Calculated properties

Task: estimate the r2SCAN result for a single As vacancy near where HfO2 meets the Ga-terminated (001) face of GaAs (1.8 Å into the GaAs from interface 1, the upper cation-terminated (001) face of GaAs against HfO2, site bonded to 4 Ga) (remark: one site in one model; the defect moves or rebonds away from this site; not converged with the cell's size; the same calculation in HSE06 missed its lab check).
Answer: transition level above valence band of GaAs (-1/-3) 0.82 eV

Q: What does r2SCAN give for a single As vacancy near where Al2O3 meets the Ga-terminated (001) face of GaAs (7.6 Å into the GaAs from interface 1, the upper cation-terminated (001) face of GaAs against Al2O3, site bonded to 4 Ga) (remark: one site in one model; a metastable level in HSE06; the defect moves or rebonds away from this site; not converged with the cell's size; the same calculation in HSE06 missed its lab check)?
A: The transition level above valence band of GaAs (-2/-3) is 0.53 eV.